Relaxed structures from a DFT study of Ta on Mg's site in Mg3CdTe4 (P-43m)

They can include metastable forms and reference structures, such as a clean host or a free molecule. Learned potentials proposed many of the starting structures, and made any amorphous part.

A periodic cell (Cd6Mg17TaTe24, charge -1, net moment 2 μB), relaxed in DD-RSH-CAM with forces of up to 0.11 eV/Å left:
48
Lattice="6.4584 -6.4584 6.4584 6.4584 -6.4584 -6.4584 6.4584 12.9167 0" pbc="T T T"
Cd 6.425 -6.403 -6.412
Te 8.134 -4.784 -4.818
Te 11.292 -1.616 -4.841
Te 11.24 4.864 -4.828
Ta 6.528 -2.957 -3.471
Mg 9.625 0.031 -3.295
Mg 12.895 3.248 -3.278
Mg 12.812 -3.29 -3.188
Mg 9.69 6.536 -3.238
Mg 9.756 -6.359 -3.134
Te 4.911 -4.66 -1.785
Te 14.547 -1.621 -1.717
Te 4.848 1.641 -1.65
Te 11.282 1.642 -1.68
Te 8.1 4.866 -1.671
Te 14.512 4.852 -1.695
Te 11.255 -11.242 -1.641
Te 8.128 -1.638 -1.621
Te 11.43 -4.949 -1.522
Cd 6.444 -6.387 -0.074
Mg 9.767 -3.345 -0.078
Mg 3.25 -3.174 -0.072
Mg 16.138 -3.189 -0.054
Cd 12.883 -0.047 -0.052
Mg 9.685 3.243 -0.056
Mg 3.223 3.281 -0.063
Cd 6.467 -0.003 0.018
Mg 16.025 3.208 -0.034
Cd 6.457 6.475 -0.014
Cd 13.931 -7.517 1.069
Te 10.994 -8.056 1.615
Te 8.039 -4.771 1.611
Te 14.569 -4.711 1.59
Te 11.253 -1.652 1.597
Te 4.766 -1.593 1.63
Te 14.476 1.612 1.616
Te 8.087 1.697 1.608
Te 11.268 4.874 1.571
Te 8.116 8.15 1.58
Mg 6.432 -3.161 3.219
Mg 12.919 -3.213 3.192
Mg 9.688 0.032 3.17
Mg 12.896 3.28 3.186
Mg 9.682 6.498 3.192
Mg 9.591 -6.38 3.267
Te 8.119 -1.599 4.727
Te 11.287 1.667 4.785
Te 14.481 4.867 4.84

A periodic cell (Cd6Mg17TaTe24, charge -2, net moment 3 μB), relaxed in DD-RSH-CAM:
48
Lattice="6.4584 -6.4584 6.4584 6.4584 -6.4584 -6.4584 6.4584 12.9167 0" pbc="T T T"
Cd 6.497 -6.349 -6.364
Te 11.253 4.89 -4.836
Te 8.172 -4.813 -4.72
Ta 6.475 -2.887 -3.538
Mg 9.537 -0.051 -3.308
Mg 12.874 3.247 -3.279
Mg 12.81 -3.29 -3.193
Mg 9.708 6.558 -3.223
Mg 9.79 -6.391 -3.126
Te 4.918 -4.639 -1.814
Te 14.544 -1.611 -1.72
Te 11.242 1.617 -1.71
Te 14.494 4.838 -1.705
Te 8.11 4.875 -1.661
Te 11.267 -11.242 -1.621
Te 8.158 -1.731 -1.585
Te 4.831 1.641 -1.616
Te 11.466 -4.96 -1.513
Cd 6.415 -6.354 -0.121
Mg 9.786 -3.367 -0.057
Mg 3.275 -3.193 -0.095
Cd 12.864 -0.034 -0.063
Mg 9.692 3.238 -0.052
Mg 16.144 -3.157 -0.042
Cd 6.517 -0.05 -0.035
Mg 16.009 3.218 -0.026
Mg 3.167 3.269 0.008
Cd 6.468 6.482 -0.004
Cd 13.899 -7.469 1.007
Te 10.922 -7.982 1.543
Te 8.031 -4.795 1.611
Te 14.583 -4.653 1.613
Te 11.276 -1.65 1.611
Te 4.787 -1.608 1.612
Te 14.463 1.605 1.619
Te 8.085 1.697 1.601
Te 4.849 4.848 1.617
Te 11.272 4.874 1.572
Te 8.125 8.156 1.591
Mg 6.433 -3.179 3.196
Mg 12.908 -3.215 3.229
Mg 9.691 0.033 3.155
Mg 12.896 3.284 3.192
Mg 9.698 6.505 3.202
Mg 9.584 -6.394 3.278
Te 8.147 -1.631 4.678
Te 11.28 1.671 4.794
Te 14.471 4.856 4.856

A periodic cell (Cd6Mg17TaTe24, charge -3, net moment 2 μB), relaxed in DD-RSH-CAM with forces of up to 0.20 eV/Å left:
48
Lattice="6.4584 -6.4584 6.4584 6.4584 -6.4584 -6.4584 6.4584 12.9167 0" pbc="T T T"
Te 11.307 4.837 -4.914
Te 11.3 -1.593 -4.785
Te 8.144 1.818 -4.808
Te 8.145 -4.795 -4.735
Ta 6.518 -2.854 -3.532
Mg 12.858 -3.27 -3.185
Mg 9.655 0.072 -3.24
Mg 12.962 3.307 -3.244
Mg 9.799 -6.366 -3.064
Mg 9.907 6.36 -2.992
Te 4.859 -4.292 -1.926
Te 8.205 -8.13 -1.659
Te 14.528 -1.577 -1.678
Te 7.949 4.798 -1.673
Te 11.31 -11.172 -1.605
Te 1.626 -1.576 -1.596
Te 8.143 -1.611 -1.632
Te 4.737 1.645 -1.615
Te 11.329 1.674 -1.64
Te 11.437 -4.858 -1.5
Cd 11.87 5.612 -1.043
Mg 16.155 -3.165 -0.084
Mg 9.79 3.436 -0.061
Cd 12.937 -12.821 0.017
Mg 9.64 -3.397 -0.014
Mg 3.303 -3.096 -0.005
Cd 6.483 0.038 -0.021
Cd 12.922 0.023 0.031
Mg 3.153 3.329 0.033
Cd 6.481 6.467 0.035
Mg 16.078 3.2 0.086
Cd 13.996 -7.431 1.018
Te 11.053 -7.887 1.538
Te 7.881 -4.92 1.454
Te 11.213 -1.642 1.557
Te 8.125 1.763 1.561
Te 8.179 8.132 1.6
Te 4.844 -1.537 1.678
Te 14.613 1.511 1.755
Te 11.33 4.794 1.83
Mg 6.545 -3.235 3.124
Mg 9.68 0.054 3.13
Mg 9.495 -6.309 3.173
Mg 12.782 -3.24 3.2
Mg 12.984 3.187 3.295
Mg 9.758 6.504 3.272
Te 8.14 -1.597 4.68
Te 11.279 1.601 4.829

A periodic cell (Cd6Mg17TaTe24, charge -1, net moment 4 μB), relaxed in DD-RSH-CAM:
48
Lattice="6.4584 -6.4584 6.4584 6.4584 -6.4584 -6.4584 6.4584 12.9167 0" pbc="T T T"
Cd 6.487 -6.365 -6.352
Te 11.3 -1.63 -4.828
Te 8.158 1.686 -4.787
Te 11.227 4.865 -4.843
Te 8.159 -4.757 -4.742
Ta 6.421 -2.885 -3.559
Mg 12.897 3.268 -3.298
Mg 9.799 -6.357 -3.151
Mg 12.831 -3.312 -3.187
Mg 9.718 0.015 -3.208
Mg 9.716 6.556 -3.22
Te 4.924 -4.632 -1.811
Te 8.047 -8.036 -1.731
Te 8.187 -1.731 -1.694
Te 14.534 -1.633 -1.693
Te 8.115 4.858 -1.669
Te 11.271 -11.26 -1.622
Te 4.889 1.594 -1.639
Te 11.322 1.668 -1.64
Te 11.499 -4.993 -1.485
Cd 6.424 -6.346 -0.112
Mg 9.794 -3.354 -0.093
Mg 3.273 -3.191 -0.086
Cd 6.571 -0.103 -0.053
Mg 15.98 3.192 -0.104
Mg 16.13 -3.209 -0.048
Cd 12.895 -0.045 -0.002
Mg 3.281 3.189 -0.015
Mg 9.688 3.248 -0.022
Cd 6.476 6.463 -0.002
Cd 13.462 -7.206 0.745
Te 10.845 -8.002 1.564
Te 8.032 -4.742 1.599
Te 11.251 -1.663 1.627
Te 4.802 -1.593 1.607
Te 14.487 1.631 1.635
Te 8.092 1.657 1.609
Te 11.277 4.891 1.576
Te 8.126 8.143 1.591
Mg 6.407 -3.177 3.212
Mg 12.915 -3.22 3.218
Mg 9.681 0.024 3.207
Mg 12.888 3.294 3.198
Mg 9.686 6.489 3.213
Mg 9.539 -6.33 3.298
Te 8.16 -1.69 4.781
Te 11.29 1.655 4.801
Te 14.477 4.868 4.858

A periodic cell (Cd6Mg17TaTe24, charge -3, net moment 4 μB), relaxed in DD-RSH-CAM:
48
Lattice="6.4584 -6.4584 6.4584 6.4584 -6.4584 -6.4584 6.4584 12.9167 0" pbc="T T T"
Te 11.277 4.899 -4.862
Te 8.12 -4.842 -4.82
Ta 6.723 -2.866 -3.396
Mg 9.292 -0.298 -3.431
Mg 12.823 3.217 -3.268
Mg 9.767 6.608 -3.252
Mg 6.49 3.268 -3.211
Mg 9.686 -6.342 -3.134
Mg 12.806 -3.265 -3.138
Te 4.973 -4.602 -1.829
Te 11.141 1.546 -1.798
Te 14.533 -1.577 -1.694
Te 14.448 4.829 -1.708
Te 8.16 4.917 -1.67
Te 4.837 1.677 -1.621
Te 11.403 -4.946 -1.517
Te 8.122 -1.625 -1.332
Cd 6.383 -6.341 -0.124
Mg 3.325 -3.184 -0.111
Cd 12.802 0.016 -0.088
Mg 9.71 3.216 -0.087
Mg 16.05 3.254 -0.059
Mg 9.765 -3.359 -0.004
Mg 16.133 -3.139 -0.026
Cd 0.071 0.057 -0.017
Mg 3.159 3.282 0.019
Cd 6.493 6.488 0.004
Cd 6.449 0.067 0.102
Cd 13.84 -7.495 0.967
Te 11.032 -8.138 1.606
Te 8.043 -4.846 1.638
Te 14.55 -4.631 1.585
Te 11.296 -1.634 1.646
Te 14.478 1.609 1.568
Te 4.892 4.83 1.606
Te 11.268 4.851 1.569
Te 8.131 8.182 1.586
Te 4.74 -1.589 1.668
Te 8.119 1.778 1.682
Mg 9.71 -6.446 3.222
Mg 6.43 -3.194 3.17
Mg 9.697 0.041 3.176
Mg 12.914 3.253 3.165
Mg 9.682 6.496 3.179
Te 8.125 -1.629 4.669
Te 4.801 -4.801 4.796
Te 11.29 1.68 4.812
Te 14.533 4.809 4.776
